Relaxed structures from a DFT study of an O vacancy near the interface of SiO2 on Si0.75Ge0.25(001) strained to Si

They can include metastable forms and reference structures, such as a clean host or a free molecule. Learned potentials proposed many of the starting structures, and made any amorphous part.

A reaction's end (Ge20H7O68Si113, charge +1), relaxed in r2SCAN:
208
Lattice="10.8886 0 0 0 10.8886 0 0.5327 0.1803 30.2467" pbc="T T T"
O 2.822 8.206 0.13
O 8.335 2.72 0.234
Si 4.404 4.128 0.624
Si 1.661 7.115 0.58
Si 3.945 9.327 0.613
Si 1.296 1.293 0.697
Si 9.149 9.123 0.738
Si 7.256 1.581 0.754
Si 9.453 3.796 0.809
Si 7.464 7.393 0.755
Si 2.817 5.429 1.837
Si 5.589 8.215 1.934
Si 2.837 0.047 1.959
Si 5.685 2.78 2.042
Si 8.335 5.535 1.956
Si 0.103 8.216 1.956
Si 8.295 10.864 2.09
Si 0.058 2.626 2.158
Si 4.225 1.409 3.32
Si 1.511 4.08 3.313
Si 4.213 6.785 3.252
Si 1.481 9.561 3.337
Si 7.009 4.159 3.386
Si 9.712 6.815 3.37
Si 6.861 9.559 3.405
Si 9.626 1.293 3.506
Si 2.885 2.766 4.707
Ge 5.544 5.453 4.738
Si 2.88 8.178 4.651
Si 8.306 8.193 4.709
Ge 5.517 0.028 4.79
Si 8.321 2.763 4.773
Ge 0.15 5.418 4.758
Ge 0.134 10.831 4.832
Ge 1.549 6.838 6.131
Ge 6.955 6.842 6.146
Si 4.165 9.502 6.143
Ge 1.531 1.398 6.151
Ge 6.945 1.414 6.175
Si 4.205 4.082 6.155
Si 9.672 4.062 6.179
Si 9.623 9.483 6.188
Si 2.882 5.447 7.544
Si 8.313 5.429 7.526
Si 5.553 8.192 7.535
Si 11.017 8.157 7.534
Si 2.854 10.873 7.537
Si 8.305 10.887 7.549
Si 0.136 2.725 7.561
Si 5.561 2.759 7.552
Si 4.199 1.379 8.876
Si 9.65 1.367 8.928
Si 1.528 4.066 8.898
Si 6.962 4.08 8.911
Si 4.215 6.826 8.924
Si 9.665 6.79 8.886
Si 1.489 9.513 8.9
Si 6.93 9.532 8.9
Si 8.309 8.157 10.229
Si 2.894 2.733 10.279
Si 8.312 2.741 10.309
Ge 5.584 5.43 10.309
Ge 11.017 5.399 10.277
Si 2.858 8.196 10.293
Ge 5.537 10.905 10.277
Ge 11.004 10.855 10.314
Ge 1.55 1.365 11.697
Ge 6.904 1.402 11.72
Si 4.23 4.052 11.714
Si 9.675 4.059 11.718
Ge 1.519 6.782 11.694
Ge 6.994 6.824 11.712
Si 9.604 9.462 11.666
Si 4.182 9.562 11.697
Si 10.937 8.088 13.037
Si 5.576 8.232 13.013
Si 8.233 10.809 13.014
Si 11.058 2.715 13.068
Si 2.925 5.421 13.086
Si 8.354 5.423 13.115
Si 5.543 2.756 13.188
Si 2.875 10.895 13.154
Si 9.626 1.276 14.265
Si 1.435 9.416 14.329
Si 1.574 4.052 14.438
Si 4.29 6.878 14.383
Si 6.999 4.111 14.51
Si 9.644 6.79 14.547
Si 6.884 9.517 14.469
Si 4.193 1.393 14.607
Si 10.915 10.735 15.597
Si 8.384 2.626 15.718
Si 2.819 8.136 15.716
Ge 5.789 5.715 15.845
Ge 11.104 5.401 15.855
Si 8.254 8.207 15.872
Si 3.038 2.959 15.981
Ge 5.585 10.885 15.974
O 1.097 0.861 16.32
Si 10.084 3.598 16.994
Si 4.244 4.584 17.1
Si 1.855 6.549 17.142
Si 9.443 9.745 17.125
Si 7.325 1.139 17.186
Si 3.959 9.548 17.161
Si 0.817 1.991 17.446
O 2.322 2.612 17.483
Ge 6.923 7.12 17.583
O 3.087 5.61 17.702
O 8.406 10.896 17.701
H 3.032 10.456 17.893
H 9.672 3.949 18.367
O 5.084 4.007 18.377
O 6.843 2.001 18.491
O 1.204 7.206 18.506
O 10.064 8.972 18.454
Si 5.308 8.496 18.74
O 11.19 1.192 18.762
Si 6.37 3.402 19.137
O 7.612 4.454 19.235
O 9.671 6.425 19.232
Si 10.705 7.68 19.184
Si 8.088 6.011 19.409
O 5.973 9.86 19.465
Si 10.885 1.254 20.336
O 5.853 3.102 20.626
O 9.299 1.186 20.705
O 11.21 8.162 20.678
H 2.321 7.572 20.81
O 0.628 2.631 20.874
Si 5.636 10.443 20.942
O 4.619 0.797 21.004
O 7.85 6.355 20.998
Si 4.717 7.732 21.004
O 0.69 10.821 20.991
O 3.242 2.987 21.193
O 3.029 7.193 21.38
Si 4.697 2.354 21.452
O 1.582 4.957 21.623
Si 10.925 9.479 21.612
O 7.01 10.914 21.617
O 4.897 9.188 21.712
Si 8.583 0.242 21.824
Si 1.767 3.32 21.764
O 9.325 9.681 21.754
O 5.489 6.633 21.887
Si 6.98 6.12 22.346
Si 2.337 6.041 22.519
O 6.918 4.572 22.809
O 5.15 2.541 22.996
O 0.724 9.246 23.047
O 8.795 0.9 23.273
O 1.529 2.813 23.269
O 3.559 5.377 23.291
O 1.412 6.824 23.534
O 7.52 6.994 23.6
Si 6.184 3.504 23.798
H 1.992 3.193 24.024
Si 0.587 8.081 24.16
O 9.95 7.632 24.295
O 7.236 2.574 24.581
Si 8.111 1.215 24.702
O 5.332 4.365 24.874
Si 3.938 5.162 24.868
Si 8.508 7.221 24.881
O 7.174 10.839 25.126
O 2.717 4.268 25.461
O 4.067 6.61 25.536
O 1.199 8.537 25.558
O 9.326 1.468 25.73
O 8.667 5.836 25.712
O 7.985 8.422 25.84
O 5.45 8.855 25.945
H 2.704 10.54 25.917
Si 6.891 9.594 26.138
O 0.753 2.743 26.353
Si 4.54 7.701 26.647
Si 2.066 9.422 26.621
Si 2.033 3.623 26.8
Si 10.155 2.277 26.855
O 9.338 3.646 27.179
Si 8.955 5.226 27.195
O 3.214 8.428 27.227
O 3.137 2.682 27.5
O 5.305 4.194 27.628
O 6.94 10.221 27.632
O 1.636 4.841 27.769
O 5.381 6.873 27.762
O 1.073 9.998 27.754
O 10.188 6.065 27.862
O 5.367 1.476 27.952
O 7.602 5.417 28.047
O 10.357 1.236 28.084
Si 4.575 2.861 28.221
Si 6.019 5.486 28.329
Si 6.155 0.265 28.708
Si 0.575 5.572 28.751
Si 11.014 10.807 28.791
O 9.907 9.788 29.402
O 1.373 6.768 29.488
O 5.108 10.213 29.512
H 7.712 7.345 29.565
O 7.221 0.969 29.686
O 4.41 3.159 29.805
O 10.898 4.485 29.796
O 5.765 5.393 29.93
H 2.358 2.415 29.953
O 0.969 0.369 30.086

A reaction's end (Ge20H7O68Si113, charge +1), relaxed in r2SCAN:
208
Lattice="10.8886 0 0 0 10.8886 0 0.5327 0.1803 30.2467" pbc="T T T"
O 2.83 8.208 0.131
O 8.342 2.723 0.226
Si 4.4 4.13 0.615
Si 1.668 7.118 0.583
Si 3.952 9.328 0.616
Si 1.305 1.284 0.695
Si 7.261 1.584 0.748
Si 9.15 9.124 0.734
Si 9.462 3.795 0.802
Si 7.465 7.394 0.751
Si 2.819 5.428 1.836
Si 8.338 5.534 1.949
Si 5.592 8.213 1.935
Si 2.843 0.045 1.963
Si 5.682 2.78 2.032
Si 0.103 8.216 1.953
Si 8.295 10.864 2.085
Si 0.062 2.621 2.15
Si 4.227 1.41 3.32
Si 1.51 4.078 3.309
Si 4.213 6.784 3.252
Si 1.48 9.561 3.335
Si 7.007 4.159 3.377
Si 9.71 6.814 3.366
Si 6.861 9.56 3.403
Si 9.626 1.292 3.5
Si 2.876 8.175 4.65
Si 2.882 2.764 4.705
Ge 5.542 5.449 4.735
Si 8.303 8.191 4.706
Si 8.316 2.761 4.766
Ge 0.145 5.414 4.754
Ge 0.129 10.829 4.83
Ge 5.515 10.914 4.789
Ge 1.525 1.396 6.148
Ge 1.542 6.835 6.128
Ge 6.949 6.84 6.144
Si 4.159 9.5 6.141
Ge 6.94 1.413 6.173
Si 4.199 4.08 6.153
Si 9.665 4.06 6.175
Si 9.617 9.481 6.186
Si 2.873 5.443 7.542
Si 8.304 5.426 7.523
Si 5.544 8.188 7.532
Si 11.007 8.152 7.531
Si 2.844 10.87 7.534
Si 8.297 10.884 7.547
Si 11.015 2.721 7.558
Si 5.553 2.754 7.55
Si 4.188 1.375 8.874
Si 9.64 1.364 8.926
Si 1.516 4.063 8.896
Si 6.951 4.077 8.908
Si 4.204 6.822 8.922
Si 9.654 6.786 8.884
Si 1.477 9.509 8.896
Si 6.919 9.529 8.898
Si 8.295 8.152 10.228
Si 2.881 2.728 10.277
Si 8.298 2.736 10.306
Ge 5.57 5.424 10.307
Ge 11.002 5.393 10.276
Si 2.844 8.191 10.291
Ge 10.991 10.849 10.311
Ge 5.522 10.899 10.275
Ge 1.534 1.36 11.694
Ge 6.887 1.398 11.716
Si 4.214 4.047 11.713
Si 9.659 4.054 11.718
Ge 1.503 6.778 11.692
Ge 6.977 6.82 11.709
Si 9.59 9.457 11.665
Si 4.164 9.557 11.696
Si 10.921 8.083 13.039
Si 5.553 8.222 13.012
Si 8.213 10.803 13.009
Si 11.04 2.706 13.066
Si 2.905 5.415 13.085
Si 8.334 5.419 13.113
Si 5.525 2.749 13.187
Si 2.855 10.888 13.154
Si 9.605 1.268 14.261
Si 1.419 9.41 14.334
Si 1.553 4.044 14.436
Si 4.263 6.872 14.386
Si 6.978 4.106 14.508
Si 9.624 6.783 14.545
Si 6.859 9.512 14.461
Si 4.173 1.386 14.606
Si 10.891 10.726 15.596
Si 8.364 2.621 15.711
Si 2.797 8.129 15.728
Ge 5.755 5.699 15.845
Ge 11.084 5.392 15.852
Si 8.231 8.206 15.861
Si 3.018 2.953 15.982
Ge 5.56 10.873 15.973
O 1.074 0.861 16.308
Si 10.061 3.59 16.993
Si 4.209 4.581 17.115
Si 9.413 9.74 17.125
Si 7.298 1.136 17.174
Si 1.817 6.55 17.154
Si 3.94 9.54 17.177
Si 0.796 1.983 17.442
O 2.301 2.604 17.481
Ge 6.883 7.122 17.56
O 3.051 5.607 17.707
O 8.38 10.898 17.693
H 3.011 10.458 17.895
H 9.637 3.94 18.363
O 5.041 4.008 18.404
O 6.807 2 18.477
O 1.135 7.21 18.486
O 10.005 8.958 18.452
O 11.179 1.175 18.755
Si 5.288 8.484 18.763
Si 6.334 3.39 19.141
O 7.571 4.449 19.248
O 9.623 6.4 19.213
Si 10.652 7.67 19.194
Si 8.043 6.009 19.364
O 5.971 9.841 19.48
Si 10.91 1.236 20.335
O 5.848 3.071 20.639
O 9.325 1.2 20.719
O 11.045 8.134 20.703
O 0.679 2.609 20.855
O 7.764 6.395 20.959
Si 4.585 7.738 21.013
Si 5.672 10.409 20.97
O 0.693 10.788 20.975
O 4.63 0.748 21.063
O 3.27 2.961 21.269
O 3.103 7.2 21.426
Si 4.718 2.309 21.49
O 1.624 4.952 21.622
Si 10.921 9.46 21.625
O 7.038 10.93 21.615
Si 1.777 3.324 21.778
O 5.002 9.127 21.758
Si 8.602 0.287 21.855
O 9.34 9.734 21.875
O 5.471 6.547 22.003
Si 2.359 6.135 22.413
Si 7.083 6.086 22.374
H 4.766 6.022 22.56
O 6.973 4.548 22.836
O 5.212 2.514 23.024
O 0.768 9.221 23.039
O 3.629 5.446 23.248
O 8.763 1.019 23.277
O 1.486 2.821 23.278
O 1.446 6.784 23.546
O 7.596 6.99 23.598
Si 6.211 3.492 23.839
H 1.902 3.238 24.039
Si 0.65 8.063 24.153
O 10.008 7.626 24.335
Si 8.119 1.24 24.736
O 7.234 2.603 24.695
O 5.33 4.405 24.849
Si 3.928 5.189 24.86
Si 8.566 7.229 24.904
O 7.199 10.841 25.125
O 2.7 4.3 25.421
O 4.067 6.631 25.532
O 1.27 8.531 25.547
O 8.681 5.834 25.724
O 9.346 1.456 25.756
O 8.013 8.428 25.842
O 5.479 8.85 25.929
H 2.73 10.562 25.94
Si 6.913 9.597 26.136
O 0.766 2.754 26.341
Si 4.562 7.712 26.649
Si 2.096 9.43 26.624
Si 2.043 3.64 26.777
Si 10.18 2.278 26.868
O 9.359 3.645 27.19
Si 8.975 5.224 27.208
O 3.252 8.449 27.244
O 3.166 2.704 27.45
O 5.338 4.192 27.614
O 6.946 10.221 27.63
O 5.408 6.869 27.747
O 1.082 9.985 27.75
O 1.655 4.849 27.759
O 5.368 1.474 27.947
O 10.207 6.069 27.863
O 10.399 1.244 28.098
O 7.625 5.416 28.062
Si 4.589 2.867 28.204
Si 6.04 5.485 28.327
Si 6.16 0.266 28.707
Si 0.593 5.573 28.75
Si 11.033 10.798 28.794
O 9.912 9.79 29.397
O 1.39 6.768 29.485
O 5.118 10.214 29.515
H 7.709 7.353 29.561
O 7.23 0.976 29.676
O 4.401 3.173 29.782
O 10.914 4.482 29.789
H 2.359 2.398 29.937
O 5.766 5.394 29.923
O 0.99 0.341 30.093

A reaction's end (Ge20H7O68Si113, charge +1), relaxed in r2SCAN:
208
Lattice="10.8886 0 0 0 10.8886 0 0.5327 0.1803 30.2467" pbc="T T T"
O 2.831 8.203 0.139
O 8.338 2.718 0.232
Si 4.403 4.121 0.603
Si 1.67 7.111 0.584
Si 3.957 9.321 0.616
Si 1.305 1.276 0.69
Si 7.26 1.573 0.743
Si 9.155 9.116 0.732
Si 9.456 3.79 0.809
Si 7.467 7.387 0.753
Si 2.821 5.419 1.832
Si 5.593 8.205 1.938
Si 2.845 0.041 1.96
Si 5.683 2.774 2.027
Si 8.334 5.528 1.955
Si 0.105 8.209 1.956
Si 0.061 2.611 2.149
Si 8.296 10.856 2.083
Si 4.227 1.406 3.317
Si 1.51 4.07 3.305
Si 4.213 6.776 3.251
Si 1.481 9.557 3.334
Si 7.003 4.151 3.379
Si 9.71 6.809 3.368
Si 6.862 9.554 3.403
Si 9.624 1.285 3.501
Si 2.877 8.17 4.648
Si 2.882 2.759 4.703
Ge 5.54 5.443 4.736
Si 8.303 8.186 4.707
Si 8.316 2.755 4.767
Ge 0.146 5.407 4.752
Ge 0.128 10.822 4.83
Ge 5.514 10.91 4.786
Ge 1.524 1.392 6.146
Ge 1.541 6.83 6.126
Ge 6.948 6.835 6.143
Si 4.159 9.496 6.139
Ge 6.938 1.407 6.171
Si 4.196 4.075 6.153
Si 9.665 4.055 6.174
Si 9.616 9.477 6.187
Si 5.551 2.75 7.549
Si 2.871 5.44 7.541
Si 8.305 5.422 7.522
Si 11.006 8.148 7.53
Si 5.543 8.183 7.531
Si 2.844 10.866 7.532
Si 8.292 10.879 7.548
Si 11.015 2.717 7.557
Si 4.186 1.373 8.873
Si 9.637 1.361 8.922
Si 1.515 4.06 8.897
Si 6.95 4.074 8.905
Si 4.202 6.82 8.921
Si 9.654 6.784 8.883
Si 1.476 9.506 8.894
Si 6.916 9.524 8.901
Si 8.296 8.149 10.229
Si 2.881 2.727 10.278
Si 8.297 2.733 10.303
Ge 5.569 5.421 10.303
Ge 11.001 5.391 10.277
Si 2.84 8.188 10.289
Ge 10.987 10.846 10.307
Ge 5.514 10.895 10.277
Ge 1.526 1.361 11.688
Ge 6.886 1.394 11.712
Si 4.216 4.048 11.713
Si 9.655 4.053 11.716
Ge 1.503 6.776 11.694
Ge 6.976 6.815 11.707
Si 9.593 9.454 11.667
Si 4.15 9.558 11.698
Si 10.92 8.078 13.043
Si 5.551 8.224 13.001
Si 8.214 10.803 13.007
Si 11.041 2.712 13.063
Si 2.908 5.416 13.087
Si 8.33 5.411 13.116
Si 5.525 2.744 13.183
Si 2.828 10.885 13.156
Si 9.605 1.273 14.257
Si 1.55 4.05 14.437
Si 4.269 6.881 14.382
Si 1.394 9.411 14.358
Si 6.976 4.095 14.514
Si 9.62 6.778 14.545
Si 6.856 9.509 14.452
Si 4.151 1.393 14.588
Si 10.854 10.734 15.621
Si 8.393 2.63 15.721
Si 2.813 8.145 15.73
Ge 5.758 5.699 15.84
Ge 11.091 5.406 15.856
Si 8.214 8.194 15.857
Ge 5.544 10.884 15.938
Si 3.017 2.959 15.977
O 1.075 0.832 16.323
Si 10.096 3.594 17.001
Si 7.266 1.155 17.139
Si 4.206 4.59 17.106
Si 1.828 6.573 17.15
Si 9.359 9.733 17.145
Si 3.972 9.544 17.194
Si 0.811 1.971 17.445
O 2.32 2.581 17.478
Ge 6.915 7.079 17.586
O 3.056 5.622 17.706
O 8.209 10.803 17.768
H 3.05 10.447 17.938
H 9.694 3.918 18.381
O 5.048 4.009 18.379
O 6.762 1.975 18.466
O 1.154 7.283 18.455
O 9.963 8.967 18.467
O 11.16 1.176 18.749
Si 5.24 8.339 18.758
H 6.896 10.186 18.975
Si 6.345 3.402 19.116
O 7.615 4.418 19.149
O 9.674 6.387 19.138
Si 10.664 7.684 19.187
Si 8.114 5.959 19.394
O 6.118 9.831 19.477
Si 10.937 1.268 20.341
O 5.886 3.133 20.625
O 9.352 1.249 20.739
O 11.045 8.156 20.688
O 0.715 2.646 20.813
O 4.673 0.827 20.953
O 7.955 6.238 20.995
Si 5.69 10.491 21.012
O 0.707 10.811 20.971
Si 4.663 7.714 21.072
O 3.283 2.996 21.211
O 3.151 7.237 21.403
Si 4.734 2.385 21.46
O 1.652 5.016 21.533
Si 10.933 9.478 21.619
O 7.077 10.992 21.585
Si 1.8 3.4 21.735
O 4.972 9.218 21.672
O 9.346 9.761 21.843
Si 8.646 0.328 21.877
O 5.629 6.688 21.852
Si 7.061 6.105 22.348
Si 2.438 6.142 22.389
O 6.941 4.57 22.854
O 5.22 2.507 22.994
O 0.758 9.252 23.038
O 1.504 2.901 23.234
O 3.572 5.352 23.241
O 8.784 1.021 23.308
O 1.483 6.822 23.484
O 7.629 6.99 23.58
Si 6.188 3.513 23.838
H 1.898 3.338 23.998
Si 0.674 8.06 24.13
O 10.038 7.612 24.331
O 7.215 2.601 24.68
Si 8.104 1.25 24.756
Si 3.906 5.178 24.813
O 5.289 4.355 24.88
Si 8.585 7.22 24.881
O 7.192 10.838 25.123
O 2.681 4.306 25.442
O 4.062 6.622 25.5
O 1.29 8.54 25.524
O 8.697 5.833 25.724
O 9.323 1.463 25.785
O 8.036 8.427 25.824
O 5.492 8.831 25.918
H 2.743 10.57 25.952
Si 6.924 9.578 26.125
O 0.763 2.743 26.358
Si 4.562 7.688 26.618
Si 2.109 9.425 26.614
Si 2.045 3.632 26.783
Si 10.177 2.278 26.885
O 9.363 3.648 27.214
Si 8.981 5.229 27.207
O 3.263 8.44 27.23
O 3.168 2.692 27.456
O 5.365 4.163 27.624
O 6.953 10.202 27.625
O 5.398 6.846 27.729
O 1.089 9.973 27.745
O 1.657 4.824 27.791
O 5.368 1.452 27.949
O 10.213 6.071 27.872
O 10.399 1.236 28.111
O 7.631 5.428 28.064
Si 4.594 2.85 28.201
Si 6.043 5.475 28.316
Si 6.169 0.247 28.699
Si 0.594 5.567 28.757
Si 11.042 10.785 28.789
O 9.922 9.777 29.399
O 1.391 6.766 29.491
O 5.131 10.198 29.519
H 7.708 7.344 29.565
O 7.235 0.961 29.673
O 4.405 3.155 29.784
O 10.91 4.491 29.811
H 2.357 2.396 29.937
O 5.764 5.391 29.918
O 1 0.324 30.092

A reaction's end (Ge20H7O68Si113, charge +1), relaxed in r2SCAN:
208
Lattice="10.8886 0 0 0 10.8886 0 0.5327 0.1803 30.2467" pbc="T T T"
O 2.823 8.2 0.146
O 8.336 2.713 0.24
Si 4.407 4.118 0.626
Si 1.665 7.106 0.589
Si 3.944 9.322 0.623
Si 1.291 1.282 0.701
Si 9.149 9.106 0.739
Si 7.258 1.57 0.753
Si 9.452 3.783 0.825
Si 7.459 7.381 0.752
Si 2.819 5.419 1.839
Si 5.588 8.206 1.935
Si 2.835 0.044 1.963
Si 5.688 2.773 2.042
Si 8.33 5.527 1.957
Si 0.102 8.206 1.958
Si 8.297 10.853 2.086
Si 0.056 2.612 2.168
Si 4.222 1.407 3.317
Si 1.508 4.075 3.31
Si 4.21 6.779 3.25
Si 1.477 9.558 3.334
Si 7.006 4.154 3.386
Si 9.707 6.809 3.368
Si 6.858 9.554 3.4
Si 9.62 1.282 3.508
Si 2.876 8.176 4.644
Si 2.883 2.764 4.702
Ge 5.54 5.45 4.733
Si 8.303 8.19 4.701
Si 8.317 2.76 4.768
Ge 0.146 5.414 4.751
Ge 0.13 10.824 4.831
Ge 5.514 10.914 4.781
Ge 1.525 1.399 6.141
Si 4.197 4.083 6.147
Ge 1.542 6.838 6.12
Ge 6.949 6.842 6.136
Si 4.159 9.503 6.132
Ge 6.937 1.414 6.165
Si 9.667 4.062 6.17
Si 9.615 9.481 6.181
Si 11.02 2.727 7.548
Si 5.554 2.761 7.54
Si 8.308 5.432 7.512
Si 2.874 5.45 7.531
Si 5.547 8.196 7.519
Si 11.009 8.157 7.521
Si 2.849 10.877 7.523
Si 8.297 10.89 7.536
Si 4.189 1.386 8.861
Si 9.642 1.372 8.909
Si 1.518 4.072 8.883
Si 6.954 4.085 8.892
Si 4.207 6.832 8.904
Si 9.656 6.795 8.871
Si 1.48 9.517 8.879
Si 6.919 9.539 8.883
Si 8.298 8.166 10.208
Si 2.886 2.743 10.262
Si 8.305 2.748 10.287
Ge 5.576 5.438 10.284
Ge 11.006 5.404 10.26
Si 2.851 8.203 10.268
Ge 5.528 10.914 10.259
Ge 10.998 10.861 10.289
Si 9.595 9.474 11.637
Ge 1.534 1.378 11.671
Ge 6.894 1.416 11.696
Si 4.22 4.069 11.691
Si 9.662 4.066 11.698
Ge 1.512 6.792 11.666
Ge 6.982 6.833 11.686
Si 4.166 9.575 11.671
Si 11.045 2.724 13.046
Si 10.929 8.1 12.999
Si 5.558 8.241 12.979
Si 8.231 10.828 12.984
Si 2.91 5.433 13.065
Si 8.34 5.434 13.088
Si 2.856 10.908 13.125
Si 5.54 2.78 13.159
Si 9.611 1.296 14.249
Si 1.404 9.44 14.298
Si 1.559 4.061 14.413
Si 4.268 6.902 14.357
Si 6.879 9.523 14.418
Si 6.985 4.134 14.494
Si 9.649 6.793 14.502
Si 4.169 1.428 14.559
Si 10.896 10.757 15.584
Si 8.383 2.66 15.701
Si 2.777 8.152 15.68
Ge 11.095 5.409 15.829
Ge 5.754 5.733 15.82
Si 8.275 8.227 15.801
Ge 5.602 10.934 15.894
Si 3.021 2.978 15.96
O 1.088 0.873 16.307
Si 10.086 3.612 16.991
Si 3.885 9.665 17.043
Si 4.21 4.609 17.09
Si 1.816 6.577 17.133
Si 9.421 9.761 17.104
Si 7.315 1.176 17.155
Si 0.813 1.994 17.448
O 2.319 2.62 17.462
Ge 6.958 7.126 17.512
O 3.054 5.639 17.674
O 8.36 10.9 17.664
H 3.038 10.574 17.857
O 5.036 4.015 18.364
H 9.662 3.968 18.357
Si 5.444 8.718 18.406
O 9.996 8.973 18.427
O 6.797 2.014 18.459
O 1.127 7.239 18.452
O 11.194 1.191 18.758
Si 6.33 3.417 19.116
O 7.569 4.476 19.156
O 9.614 6.42 19.179
Si 10.647 7.687 19.179
Si 8.049 6.016 19.407
O 5.959 9.833 19.47
H 4.777 7.603 19.843
Si 10.919 1.237 20.348
O 5.855 3.132 20.617
O 9.329 1.183 20.715
O 11.043 8.143 20.677
O 0.675 2.61 20.869
O 4.658 0.811 20.986
O 7.795 6.324 20.989
Si 5.647 10.437 20.956
O 0.703 10.783 20.971
O 3.262 2.985 21.225
Si 4.566 7.681 21.391
Si 4.718 2.366 21.465
O 1.587 4.969 21.612
O 3.043 7.248 21.637
Si 10.937 9.451 21.628
O 7.045 10.89 21.576
O 4.912 9.214 21.742
Si 1.78 3.349 21.778
Si 8.603 0.268 21.853
O 9.355 9.725 21.878
O 5.552 6.67 22.128
Si 7.048 6.103 22.419
Si 2.329 6.072 22.527
O 6.991 4.549 22.867
O 5.213 2.528 22.997
O 0.797 9.185 23.023
O 8.734 0.998 23.274
O 1.521 2.822 23.276
O 3.494 5.281 23.318
O 1.36 6.721 23.626
O 7.683 6.979 23.613
Si 6.203 3.502 23.843
H 1.953 3.232 24.034
Si 0.664 8.069 24.185
O 10.017 7.73 24.45
Si 8.094 1.218 24.739
O 7.202 2.569 24.693
O 5.331 4.377 24.884
Si 3.912 5.139 24.872
Si 8.585 7.225 24.945
O 7.194 10.803 25.131
O 2.73 4.227 25.51
O 4.041 6.596 25.54
O 1.349 8.595 25.527
O 8.724 5.817 25.743
O 9.326 1.442 25.754
O 7.976 8.382 25.905
O 5.451 8.832 25.929
H 2.806 10.597 26.048
Si 6.891 9.566 26.148
O 0.758 2.707 26.374
Si 4.548 7.676 26.644
Si 2.139 9.443 26.66
Si 2.034 3.587 26.829
Si 10.162 2.248 26.875
O 9.356 3.619 27.214
Si 8.973 5.198 27.224
O 3.258 8.422 27.279
O 3.126 2.641 27.544
O 5.297 4.168 27.639
O 6.927 10.2 27.641
O 5.406 6.846 27.746
O 1.635 4.806 27.799
O 1.094 9.971 27.775
O 10.188 6.045 27.912
O 5.371 1.46 27.96
O 10.362 1.207 28.105
O 7.607 5.378 28.059
Si 4.571 2.837 28.237
Si 6.024 5.46 28.325
Si 6.155 0.25 28.714
Si 0.586 5.551 28.777
Si 11.026 10.78 28.801
O 9.915 9.76 29.406
O 1.386 6.754 29.499
O 5.108 10.209 29.529
H 7.707 7.331 29.563
O 7.226 0.954 29.69
O 4.415 3.135 29.823
O 10.922 4.471 29.836
O 5.761 5.381 29.929
H 2.344 2.407 29.956
O 0.967 0.344 30.107
